First-principles data

According to r2SCAN+rVV10, C₁₅H₁₅Cl₅Cu₅N₃S₃ (Cm) has a dE_g/dP of 12.7 meV/GPa, a calculated bandgap volume deformation potential αV of -0.28 eV, a calculated derivative of the smallest direct gap with respect to ln V of 0.20 eV and an incompressibility K of 21.7 GPa.